Computed values

According to HSE12, MgLa$_{3}$Al (001) (No. 63) (10.9 Å slab) (remark: doubtful: it includes the strain energy of another functional's geometry) has a surface energy of 0.79 J/m².